Relaxed structures from a DFT study of an ordered monolayer of the carboxylic acid C5H10O2 (R-COOH → RCOO* + H*, R = butyl, H* on a surface anion) on bare rutile SnO2(110)

They can include metastable forms, forms that only their symmetry keeps from distorting, and reference structures, such as a clean host or a free molecule. Many lattices were held, and may come from another functional. Learned potentials proposed many of the starting structures, and made any amorphous part.

A slab (10 C, 20 H, 36 O and 16 Sn atoms), relaxed in rev-vdW-DF2 with the first 24 atoms held:
82
Lattice="5.2423 3.6658 0 -3.8451 5.4987 0 0 0 42" pbc="T T F"
O 0.697 4.582 1
O 3.318 6.415 1
Sn -0.614 3.666 2.164
Sn 2.007 5.498 2.164
O 0.594 1.937 2.285
O 3.216 3.77 2.285
O -1.823 5.394 2.286
O 0.799 7.226 2.286
Sn 2.619 1.833 2.57
Sn 5.24 3.666 2.57
O 0.697 4.582 3.616
O 3.318 6.415 3.616
O 2.619 1.833 4.556
O 5.24 3.666 4.556
Sn 0.696 4.582 5.634
Sn 3.317 6.415 5.634
O 0.139 2.589 5.745
O 2.76 4.421 5.745
O -1.367 4.743 5.744
O 1.254 6.576 5.744
Sn 1.308 0.917 5.898
Sn 3.93 2.749 5.898
O 2.619 1.833 7.166
O 5.24 3.666 7.166
O -1.923 2.765 7.769
O 0.682 4.586 7.772
Sn -0.617 3.668 9.116
Sn 2.007 5.502 9.075
Sn 2.617 1.841 9.241
O 0.558 1.983 9.184
O 3.186 3.821 9.155
O -1.796 5.351 9.211
O 0.831 7.186 9.193
Sn 5.234 3.67 9.264
O 0.728 4.582 10.446
O 3.307 6.386 10.443
O 2.61 1.893 11.278
O 5.191 3.685 11.338
O -1.389 4.766 12.378
O 0.123 2.603 12.488
Sn -1.927 2.778 12.518
Sn 0.674 4.596 12.52
Sn 1.312 0.947 12.626
O 1.266 6.57 12.64
Sn 3.894 2.747 12.663
O 2.733 4.474 12.762
O -1.226 7.297 13.929
O 1.419 9.124 13.97
O -1.624 3.155 14.64
O 0.272 4.46 14.622
H 4.9 3.792 14.905
C -0.774 3.953 15.172
H 2.49 2.248 15.251
O 2.283 2.496 16.273
O 4.156 3.793 16.352
H -1.438 5.458 16.443
C -1.043 4.43 16.579
H 2.335 7.032 16.79
C 3.12 3.319 16.86
H -0.07 4.553 17.084
C -2.02 3.601 17.405
H -1.548 2.637 17.663
H 2.16 4.663 18.156
H 0.934 2.453 18.33
C 2.696 3.701 18.263
H -2.934 5.299 18.352
C -2.456 4.353 18.664
H 3.606 3.925 18.844
C 1.798 2.691 18.975
H 0.942 6.893 18.96
H 2.346 1.741 19.109
H -1.565 4.634 19.259
C 1.821 7.223 19.541
H 2.302 6.322 19.956
H 0.765 4.145 20.196
C 1.303 3.189 20.332
H -0.498 1.963 20.389
H 1.454 7.823 20.39
C 0.384 2.176 21.016
H 2.166 3.414 20.986
H 0.908 1.22 21.187
H 0.024 2.542 21.99

A slab (10 C, 20 H, 36 O and 16 Sn atoms), relaxed in rev-vdW-DF2 with the first 24 atoms held:
82
Lattice="-6.4663 3.6658 0 -5.2423 -3.6658 0 0 0 42" pbc="T T F"
O -7.167 -0.917 1
O -4.546 0.916 1
Sn -5.856 0 2.164
Sn -3.235 1.833 2.164
O -4.648 -1.729 2.285
O -9.686 -0.105 2.286
O -2.027 0.104 2.285
O -7.065 1.728 2.286
Sn -2.623 -1.833 2.57
Sn -0.002 0 2.57
O -7.167 -0.917 3.616
O -4.546 0.916 3.616
O -2.624 -1.833 4.556
O -0.003 0 4.556
Sn -7.167 -0.917 5.634
Sn -4.546 0.916 5.634
O -5.103 -1.077 5.745
O -9.231 -0.756 5.744
O -2.482 0.756 5.745
O -6.61 1.077 5.744
Sn -3.934 -2.749 5.898
Sn -1.313 -0.916 5.898
O -2.623 -1.833 7.166
O -0.002 0 7.166
O -7.171 -0.921 7.773
O -4.533 0.91 7.77
Sn -5.852 -0.002 9.079
Sn -3.234 1.826 9.113
O -4.679 -1.69 9.195
O -9.654 -0.16 9.173
O -2.052 0.148 9.199
O -7.027 1.685 9.188
Sn -9.086 1.825 9.242
Sn -6.463 3.662 9.267
O -7.155 -0.893 10.44
O -4.563 0.901 10.451
O -9.078 1.786 11.282
O -6.445 3.652 11.341
O -2.457 0.737 12.4
Sn -7.169 -0.934 12.503
O -9.233 -0.78 12.496
Sn -4.502 0.89 12.536
Sn -7.787 2.705 12.619
O -5.113 -1.079 12.676
Sn -10.373 0.91 12.682
O -6.556 1.034 12.716
O -9.074 1.836 13.937
O -0.06 0.009 13.979
O -7.446 -1.207 14.603
O -4.058 1.094 14.678
H -6.445 3.188 14.864
C -3.061 1.712 15.198
H -8.817 1.629 15.326
O -6.665 2.414 16.278
O -8.719 1.436 16.373
H -5.957 -2.399 16.543
C -2.851 1.561 16.691
H -6.419 -0.74 16.885
C -7.577 1.833 16.894
H -3.152 0.534 16.963
C -6.661 -1.788 17.133
H -8.825 -1.428 17.173
H -4.271 -2.369 18.369
C -7.466 1.535 18.374
H -7.768 0.486 18.534
H -5.347 1.179 18.452
C -6.412 -2.049 18.619
H -5.799 2.855 18.713
H -4.694 -0.729 18.885
H -1.436 0.571 18.856
H -8.246 2.133 18.882
C -4.956 -1.791 19.011
C -6.089 1.821 18.957
H -7.086 -1.427 19.238
H -4.76 -2.062 20.062
C -6.017 1.61 20.468
H -3.874 1.216 20.573
H -6.315 0.574 20.717
H -9.551 -0.74 20.797
C -4.62 1.892 21.023
H -6.755 2.268 20.964
H -4.578 1.758 22.114

A slab (10 C, 20 H, 36 O and 16 Sn atoms), relaxed in rev-vdW-DF2 with the first 24 atoms held:
82
Lattice="5.2423 3.6658 0 -3.8451 5.4987 0 0 0 42" pbc="T T F"
O 0.697 4.582 1
O 3.318 6.415 1
Sn -0.614 3.666 2.164
Sn 2.007 5.498 2.164
O 0.594 1.937 2.285
O 3.216 3.77 2.285
O -1.823 5.394 2.286
O 0.799 7.226 2.286
Sn 2.619 1.833 2.57
Sn 5.24 3.666 2.57
O 0.697 4.582 3.616
O 3.318 6.415 3.616
O 2.619 1.833 4.556
O 5.24 3.666 4.556
Sn 0.696 4.582 5.634
Sn 3.317 6.415 5.634
O 0.139 2.589 5.745
O 2.76 4.421 5.745
O -1.367 4.743 5.744
O 1.254 6.576 5.744
Sn 1.308 0.917 5.898
Sn 3.93 2.749 5.898
O 2.619 1.833 7.166
O 5.24 3.666 7.166
O -1.903 2.72 7.777
O 0.713 4.558 7.78
Sn -0.605 3.648 9.11
Sn 2.022 5.485 9.109
O 0.845 7.17 9.148
O 0.582 1.968 9.233
O 3.192 3.795 9.227
O -1.784 5.332 9.157
Sn -1.205 7.305 9.242
Sn 1.407 9.148 9.245
O 0.675 4.614 10.451
O 3.313 6.42 10.465
O -1.132 7.214 11.304
O 1.448 9.083 11.299
O 0.179 2.559 12.444
O 2.773 4.371 12.443
Sn 0.719 4.547 12.523
Sn -2.498 6.373 12.603
Sn 3.355 6.355 12.569
O 1.307 6.544 12.65
Sn 0.115 8.205 12.63
O -1.357 4.676 12.658
O -0.012 0.047 13.968
O 2.589 1.863 13.963
H -0.537 0.851 14.354
O -1.419 2.116 14.58
O 0.638 4.741 14.564
H 2.116 2.408 14.738
C 0.694 4.101 15.694
C 3.305 5.804 15.83
O 1.373 3.059 15.882
H 4.086 3.832 16.207
O 2.42 6.569 16.183
H -1.192 4.707 16.351
C 4.018 4.801 16.731
H 0.097 5.844 16.704
H -0.179 1.488 16.822
C -0.162 4.773 16.75
H 2.428 4.059 17.942
C 3.377 4.587 18.094
H -0.037 3.164 18.216
C -0.127 4.263 18.189
H -2.264 4.273 18.466
H 0.707 8.322 18.504
H 3.134 5.558 18.561
H 0.76 4.659 18.708
H -1.475 5.8 18.883
C 4.249 3.75 19.027
C -1.373 4.7 18.958
H -0.057 0.628 19.25
H 2.615 2.809 20.122
C 3.529 3.392 20.327
C -1.33 4.288 20.429
H -1.238 3.194 20.531
H 3.227 4.297 20.879
H -0.466 4.741 20.943
H -2.24 4.599 20.965
H 0.322 8.289 20.993

A slab (10 C, 20 H, 52 O and 24 Sn atoms), relaxed in rev-vdW-DF2 with the first 36 atoms held:
106
Lattice="-9.0874 1.8329 0 1.2239 -7.3316 0 0 0 42" pbc="T T F"
O -0.701 -4.583 1
O -7.167 -0.917 1
O -4.546 0.916 1
Sn -2.011 -5.499 2.164
Sn 0.61 -3.666 2.164
Sn -5.856 0 2.164
O -5.841 -5.604 2.286
O -3.22 -3.771 2.286
O -7.269 -3.562 2.285
O -0.599 -1.938 2.286
O -4.648 -1.729 2.285
O -2.027 0.104 2.285
Sn -5.245 -3.666 2.57
Sn -2.623 -1.833 2.57
Sn -0.002 0 2.57
O -0.701 -4.583 3.616
O -7.167 -0.917 3.616
O -4.546 0.916 3.616
O -5.245 -3.666 4.556
O -2.624 -1.833 4.556
O -0.003 0 4.556
Sn -0.701 -4.582 5.634
Sn -7.167 -0.917 5.634
Sn -4.546 0.916 5.634
O -1.258 -6.576 5.745
O -2.765 -4.422 5.744
O -7.725 -2.91 5.745
O -0.144 -2.589 5.744
O -5.103 -1.077 5.745
O -6.61 1.077 5.744
Sn -6.555 -4.582 5.898
Sn -3.934 -2.749 5.898
Sn -1.313 -0.916 5.898
O -5.245 -3.666 7.166
O -2.623 -1.833 7.166
O -0.002 0 7.166
O -0.688 -4.599 7.779
O -7.16 -0.935 7.771
O -4.532 0.901 7.771
O -5.809 -5.662 9.149
Sn -2.005 -5.503 9.1
O -3.176 -3.82 9.14
Sn 0.614 -3.677 9.101
Sn -5.852 -0.008 9.099
Sn -5.234 -3.678 9.236
O -7.3 -3.528 9.206
O -0.563 -1.989 9.189
O -4.672 -1.685 9.193
O -2.051 0.141 9.24
Sn -2.619 -1.845 9.256
Sn -9.078 1.821 9.26
O -3.329 -6.381 10.438
O -7.19 -0.91 10.443
O -0.712 -4.564 10.476
O -5.189 -3.729 11.256
O -2.568 -1.952 11.322
O -9.054 1.809 11.336
O -5.065 -1.099 12.377
O -1.272 -6.619 12.549
O -7.714 -2.902 12.548
Sn -7.117 -0.941 12.519
Sn -4.554 0.888 12.513
O -6.613 1.047 12.502
Sn -0.678 -4.615 12.556
Sn -1.299 -0.953 12.608
Sn -6.492 -4.568 12.658
O -2.72 -4.485 12.734
Sn -3.954 -2.804 12.667
O -0.091 -2.619 12.771
O -5.25 -3.655 13.939
O 1.186 -7.292 14.003
O -2.63 -1.807 13.976
H 0.676 -6.585 14.487
H -2.206 -2.493 14.624
O -6.731 -0.742 14.642
O -4.819 0.55 14.636
O -0.427 -5.049 14.657
C -5.733 -0.158 15.202
O -1.776 -3.516 15.645
C -1.069 -4.544 15.68
H -6.584 -2.874 15.997
H -4.203 -2.007 16.277
H -2.236 0.029 16.275
H -4.712 -4.475 16.357
H 0.637 -6.707 16.556
C -5.582 -0.365 16.69
C -0.391 -6.696 16.961
C -0.915 -5.265 17.005
C -6.058 -2.89 16.965
C -5.013 -1.773 16.991
H -4.909 0.415 17.073
H -6.184 -5.061 17.172
C -5.422 -4.264 17.172
H -6.569 -0.25 17.167
H -1.904 -5.217 17.493
H -0.252 -4.63 17.624
H -1.636 -2.083 17.662
H -6.812 -2.69 17.752
H -0.004 -1.444 17.936
H -4.541 -1.738 17.99
H -4.881 -4.317 18.133
C -1.039 -1.435 18.321
C -1.593 -0.011 18.348
H -2.619 -0.018 18.763
H 0.233 -6.715 19.031
H -1.026 -1.882 19.328

A slab (10 C, 20 H, 52 O and 24 Sn atoms), relaxed in rev-vdW-DF2 with the first 36 atoms held:
106
Lattice="-9.0874 1.8329 0 1.2239 -7.3316 0 0 0 42" pbc="T T F"
O -0.701 -4.583 1
O -7.167 -0.917 1
O -4.546 0.916 1
Sn -2.011 -5.499 2.164
Sn 0.61 -3.666 2.164
Sn -5.856 0 2.164
O -5.841 -5.604 2.286
O -3.22 -3.771 2.286
O -7.269 -3.562 2.285
O -0.599 -1.938 2.286
O -4.648 -1.729 2.285
O -2.027 0.104 2.285
Sn -5.245 -3.666 2.57
Sn -2.623 -1.833 2.57
Sn -0.002 0 2.57
O -0.701 -4.583 3.616
O -7.167 -0.917 3.616
O -4.546 0.916 3.616
O -5.245 -3.666 4.556
O -2.624 -1.833 4.556
O -0.003 0 4.556
Sn -0.701 -4.582 5.634
Sn -7.167 -0.917 5.634
Sn -4.546 0.916 5.634
O -1.258 -6.576 5.745
O -2.765 -4.422 5.744
O -7.725 -2.91 5.745
O -0.144 -2.589 5.744
O -5.103 -1.077 5.745
O -6.61 1.077 5.744
Sn -6.555 -4.582 5.898
Sn -3.934 -2.749 5.898
Sn -1.313 -0.916 5.898
O -5.245 -3.666 7.166
O -2.623 -1.833 7.166
O -0.002 0 7.166
O -0.698 -4.579 7.77
O -7.157 -0.93 7.779
O -4.54 0.901 7.769
O -5.803 -5.654 9.146
Sn -2.007 -5.503 9.086
Sn -8.471 -1.831 9.106
Sn -5.859 -0.008 9.1
O -3.19 -3.818 9.205
O -7.299 -3.514 9.183
O -0.564 -1.986 9.171
O -4.675 -1.692 9.236
O -2.057 0.146 9.191
Sn -9.082 1.831 9.249
Sn -5.249 -3.677 9.255
Sn -2.614 -1.836 9.251
O -3.343 -6.405 10.428
O -0.696 -4.573 10.433
O -7.17 -0.904 10.486
O -5.298 -3.699 11.322
O -2.578 -1.846 11.32
O -9.017 1.781 11.282
O -1.256 -6.596 12.374
Sn -3.297 -6.406 12.489
Sn -0.694 -4.619 12.5
O -2.76 -4.417 12.498
O -7.733 -2.891 12.627
Sn -3.945 -2.762 12.55
O -5.093 -1.056 12.633
Sn -7.176 -0.904 12.585
Sn -6.593 -4.613 12.734
O -0.162 -2.643 12.65
Sn -1.258 -0.9 12.655
O -6.553 1.073 12.685
O 1.156 -7.298 13.969
O -5.177 -3.672 13.973
O -2.656 -1.848 13.984
O -2.838 -6.316 14.636
O -1.029 -4.892 14.617
H -3.145 -1.275 14.617
H -5.437 -2.943 14.676
O -7.292 -0.825 14.686
C -1.907 -5.619 15.195
O -5.491 -1.812 15.653
C -6.474 -1.025 15.671
H -8.04 1.187 15.923
H -3.134 -3.435 16.073
H -5.192 -5.571 16.306
C -1.815 -5.681 16.705
C -7.264 1.172 16.706
H -0.963 -6.347 16.933
H -7.734 -4.012 16.873
H -0.705 -3.841 16.851
H -1.713 -1.529 16.853
C -6.816 -0.272 16.94
H -2.728 -6.16 17.092
C -2.807 -3.387 17.127
C -1.593 -4.297 17.321
H -3.419 -1.313 17.348
H -7.642 -0.841 17.413
H -6.168 -3.421 17.455
C -2.521 -1.933 17.49
H -5.956 -0.343 17.626
C -7.026 -4.058 17.72
H -3.655 -3.768 17.725
C -6.582 -5.499 17.973
H -8.658 1.236 18.35
H -1.37 -4.413 18.396
H -2.198 -1.833 18.54
H -7.516 -3.619 18.604
H -5.818 -5.519 18.774

A slab (10 C, 20 H, 52 O and 24 Sn atoms), relaxed in rev-vdW-DF2 with the first 36 atoms held:
106
Lattice="7.8635 5.4987 0 -3.8451 5.4987 0 0 0 42" pbc="T T F"
O 0.697 4.582 1
O 3.318 6.415 1
O 5.939 8.248 1
Sn -0.614 3.666 2.164
Sn 2.007 5.498 2.164
Sn 4.628 7.331 2.164
O 0.594 1.937 2.285
O 3.216 3.77 2.285
O -1.823 5.394 2.286
O 5.837 5.603 2.285
O 0.799 7.226 2.286
O 3.42 9.059 2.286
Sn 2.619 1.833 2.57
Sn 5.24 3.666 2.57
Sn 7.861 5.499 2.57
O 0.697 4.582 3.616
O 3.318 6.415 3.616
O 5.939 8.248 3.616
O 2.619 1.833 4.556
O 5.24 3.666 4.556
O 7.861 5.499 4.556
Sn 0.696 4.582 5.634
Sn 3.317 6.415 5.634
Sn 5.939 8.248 5.634
O 0.139 2.589 5.745
O 2.76 4.421 5.745
O -1.367 4.743 5.744
O 5.381 6.254 5.745
O 1.254 6.576 5.744
O 3.875 8.409 5.744
Sn 1.308 0.917 5.898
Sn 3.929 2.749 5.898
Sn 6.551 4.582 5.898
O 2.619 1.833 7.166
O 5.24 3.666 7.166
O 7.861 5.499 7.166
O 0.707 4.583 7.769
O 3.317 6.406 7.779
O 5.938 8.241 7.769
Sn -0.609 3.66 9.086
Sn 2.015 5.5 9.103
Sn 4.622 7.322 9.103
O 0.57 1.98 9.184
O 3.191 3.811 9.223
O -1.781 5.346 9.182
O 5.8 5.645 9.174
O 0.835 7.184 9.21
O 3.448 9.002 9.156
Sn 4.017 10.988 9.239
Sn -1.222 7.326 9.255
Sn 1.403 9.165 9.263
O 0.712 4.588 10.43
O 5.924 8.248 10.427
O 3.317 6.404 10.491
O -1.214 7.324 11.329
O 1.437 9.179 11.333
O 3.999 10.958 11.261
O 0.144 2.582 12.371
Sn -1.915 2.754 12.489
Sn 0.684 4.553 12.493
O -1.348 4.752 12.48
Sn 1.263 0.883 12.62
Sn 3.313 6.422 12.593
O 1.234 6.533 12.638
Sn 0.11 8.251 12.601
O 3.899 8.396 12.627
O 2.733 4.421 12.709
O 5.367 6.28 12.66
Sn 2.758 10.115 12.725
O 0.03 0.048 13.958
O -1.213 7.324 13.997
O 1.39 9.148 13.965
H 2.225 2.449 14.638
O -1.554 2.939 14.589
O 0.418 4.123 14.658
H 4.743 4.232 14.705
O 3.118 6.611 14.693
C -0.577 3.497 15.193
C 3.285 5.849 15.723
O 4.014 4.822 15.772
H 0.595 6.274 16.044
H -2.618 4.975 16.08
H 1.329 7.868 16.186
H 3.169 9.202 16.447
C -0.59 3.367 16.703
C 1.185 6.917 16.721
H 5.339 7.931 16.751
H -0.01 2.451 16.929
C 2.543 6.265 16.977
H 2.293 1.661 17.058
H -0.028 4.212 17.132
C -2.807 4.56 17.087
H 6.857 5.332 17.124
H 3.019 3.277 17.249
C 3.548 9.874 17.233
C -2.01 3.261 17.266
H 3.203 6.963 17.526
H 2.448 5.371 17.614
C 2.886 2.299 17.735
H -2.441 5.303 17.818
C 0.402 7.161 18.011
H 3.279 9.446 18.215
H -1.954 2.991 18.335
H 0.271 6.205 18.554
H 2.302 2.441 18.659
H 0.99 7.815 18.682

A slab (5 C, 10 H, 34 O and 16 Sn atoms), relaxed in rev-vdW-DF2 with the first 24 atoms held:
65
Lattice="-6.4663 3.6658 0 -5.2423 -3.6658 0 0 0 42" pbc="T T F"
O -7.167 -0.917 1
O -4.546 0.916 1
Sn -5.856 0 2.164
Sn -3.235 1.833 2.164
O -4.648 -1.729 2.285
O -9.686 -0.105 2.286
O -2.027 0.104 2.285
O -7.065 1.728 2.286
Sn -2.623 -1.833 2.57
Sn -0.002 0 2.57
O -7.167 -0.917 3.616
O -4.546 0.916 3.616
O -2.624 -1.833 4.556
O -0.003 0 4.556
Sn -7.167 -0.917 5.634
Sn -4.546 0.916 5.634
O -5.103 -1.077 5.745
O -9.231 -0.756 5.744
O -2.482 0.756 5.745
O -6.61 1.077 5.744
Sn -3.934 -2.749 5.898
Sn -1.313 -0.916 5.898
O -2.623 -1.833 7.166
O -0.002 0 7.166
O -7.171 -0.899 7.77
O -4.549 0.909 7.771
Sn -8.476 -1.832 9.076
Sn -5.858 0 9.112
Sn -2.623 -1.831 9.235
O -4.687 -1.683 9.178
O -9.662 -0.152 9.201
O -2.051 0.154 9.179
O -7.025 1.687 9.193
Sn -5.247 -3.662 9.277
O -7.185 -0.933 10.449
O -4.514 0.913 10.441
O -2.635 -1.812 11.26
O -5.259 -3.643 11.365
O -6.603 1.089 12.418
O -5.112 -1.086 12.491
Sn -7.167 -0.884 12.528
Sn -4.546 0.891 12.504
Sn -1.355 -0.935 12.665
O -9.225 -0.8 12.693
O -2.485 0.803 12.729
Sn -10.355 0.939 12.655
O -9.079 1.816 13.94
O -6.452 3.654 14.039
O -4.994 0.797 14.636
H -5.992 3.01 14.621
O -6.75 -0.691 14.668
C -5.796 -0.036 15.214
H -2.91 0.375 15.817
H -4.086 -1.823 16.18
H -8.032 1.983 16.316
C -5.545 -0.279 16.683
C -2.955 -0.095 16.811
C -4.19 -0.996 16.905
H -0.782 -0.217 16.976
H -6.376 -0.884 17.073
C -1.663 -0.874 17.06
H -5.54 0.693 17.206
H -3.053 0.727 17.546
H -4.227 -1.458 17.909
H -8.116 2.336 18.065

A slab (5 C, 10 H, 34 O and 16 Sn atoms), relaxed in rev-vdW-DF2 with the first 24 atoms held:
65
Lattice="5.2423 3.6658 0 -3.8451 5.4987 0 0 0 42" pbc="T T F"
O 0.697 4.582 1
O 3.318 6.415 1
Sn -0.614 3.666 2.164
Sn 2.007 5.498 2.164
O 0.594 1.937 2.285
O 3.216 3.77 2.285
O -1.823 5.394 2.286
O 0.799 7.226 2.286
Sn 2.619 1.833 2.57
Sn 5.24 3.666 2.57
O 0.697 4.582 3.616
O 3.318 6.415 3.616
O 2.619 1.833 4.556
O 5.24 3.666 4.556
Sn 0.696 4.582 5.634
Sn 3.317 6.415 5.634
O 0.139 2.589 5.745
O 2.76 4.421 5.745
O -1.367 4.743 5.744
O 1.254 6.576 5.744
Sn 1.308 0.917 5.898
Sn 3.93 2.749 5.898
O 2.619 1.833 7.166
O 5.24 3.666 7.166
O -1.916 2.76 7.767
O 0.683 4.579 7.773
Sn -0.615 3.667 9.116
Sn 2.009 5.501 9.066
Sn 2.622 1.837 9.234
O 0.558 1.981 9.201
O 3.187 3.822 9.16
O -1.798 5.347 9.211
O 0.837 7.185 9.175
Sn 5.233 3.667 9.277
O 0.727 4.596 10.449
O 3.3 6.391 10.436
O 2.645 1.868 11.259
O 5.19 3.66 11.367
O -1.371 4.739 12.406
O 0.134 2.585 12.461
Sn -1.908 2.759 12.501
Sn 0.689 4.585 12.521
Sn -2.499 6.438 12.61
Sn 3.879 2.719 12.707
O 2.753 4.463 12.74
O 1.291 6.559 12.723
O -1.253 7.287 13.94
O 0.016 0.012 14.037
O 0.347 4.353 14.63
O -1.571 3.082 14.658
H -3.391 4.886 14.653
C -0.546 3.638 15.207
H 2.334 3.857 15.895
H 0.983 1.742 16.218
H -0.312 7.212 16.321
C -0.346 3.405 16.685
C 0.938 2.575 16.943
C 2.246 3.369 16.878
C 3.467 2.479 17.112
H -1.232 2.883 17.072
H 0.553 8.569 17.096
H -0.259 4.385 17.185
H 2.211 4.177 17.634
H 0.838 2.119 17.944
H -0.428 7.467 18.089

A slab (5 C, 10 H, 34 O and 16 Sn atoms), relaxed in rev-vdW-DF2 with the first 24 atoms held:
65
Lattice="-6.4663 3.6658 0 -5.2423 -3.6658 0 0 0 42" pbc="T T F"
O -7.167 -0.917 1
O -4.546 0.916 1
Sn -5.856 0 2.164
Sn -3.235 1.833 2.164
O -4.648 -1.729 2.285
O -9.686 -0.105 2.286
O -2.027 0.104 2.285
O -7.065 1.728 2.286
Sn -2.623 -1.833 2.57
Sn -0.002 0 2.57
O -7.167 -0.917 3.616
O -4.546 0.916 3.616
O -2.624 -1.833 4.556
O -0.003 0 4.556
Sn -7.167 -0.917 5.634
Sn -4.546 0.916 5.634
O -5.103 -1.077 5.745
O -9.231 -0.756 5.744
O -2.482 0.756 5.745
O -6.61 1.077 5.744
Sn -3.934 -2.749 5.898
Sn -1.313 -0.916 5.898
O -2.623 -1.833 7.166
O -0.002 0 7.166
O -7.162 -0.914 7.772
O -4.539 0.896 7.772
Sn -5.852 -0.005 9.113
Sn -3.232 1.829 9.079
O -4.684 -1.69 9.198
O -9.658 -0.158 9.172
O -2.047 0.149 9.208
O -7.021 1.68 9.172
Sn -9.084 1.825 9.235
Sn -6.463 3.658 9.278
O -7.2 -0.909 10.447
O -4.528 0.933 10.449
O -9.064 1.794 11.261
O -6.441 3.621 11.365
O -5.105 -1.101 12.401
Sn -7.158 -0.897 12.517
Sn -4.532 0.872 12.524
O -6.588 1.076 12.532
O -9.218 -0.814 12.742
O -2.474 0.792 12.683
Sn -10.352 0.923 12.663
Sn -7.817 2.715 12.659
O -2.641 -1.816 13.939
O -0.015 0.007 14.036
H -5.731 -3.023 14.616
O -6.668 -0.832 14.665
O -4.868 0.607 14.655
C -5.766 -0.1 15.228
H -7.601 1.754 15.798
C -5.764 -0.058 16.742
H -5.604 -3.358 16.84
H -5.262 2.044 16.81
H -2.129 0.058 16.864
C -7.422 1.88 16.879
H -6.528 -0.755 17.117
H -4.771 -0.4 17.078
C -6.026 1.374 17.244
C -1.17 -0.32 17.255
H -8.184 1.249 17.376
H -1.162 -0.171 18.348
H -5.886 1.392 18.34
